First-principles data

According to linear response in r2SCAN, La₅N₄H [No. 12] has an EPC constant λ of 0.461.
At the linear response in r2SCAN level, Sc₅O₇ [No. 12] shows an EPC constant λ of 0.30.
According to linear response in r2SCAN, NbMgSc [No. 129] (spin-orbit: if heavy) has an EPC constant λ of 0.48.
At the linear response in r2SCAN level, Zn₃CaSr [No. 63] shows an EPC constant λ of 0.51.
At the linear response in r2SCAN level, Ti3GeN2 [P63/mmc] shows an EPC constant λ of 0.53.
At the linear response in r2SCAN level, Sn₅Pt₃Ca₂ [No. 36] shows an EPC constant λ of 0.26.
According to linear response in PBEsol, A15 Mo₃Ge has an EPC constant λ of 0.46. In the lab, it shows an electron–phonon coupling constant of 0.46 (A15, by McMillan's formula, disordered sample, residual resistivity about 45 uohm cm, mu*=0.1).
According to linear response in r2SCAN, NiScH₄ [No. 36] has an EPC constant λ of 0.35.